Simulation summary

Na/Y co-substituted wurtzite ZnO with cation-site fractions of 4.17% Na and 4.17% Y, stress-free, one quasi-random Zn44Na2Y2O48 cell / r²SCAN+rVV10 / Q$_{Bader}$(Na), mean 0.85 e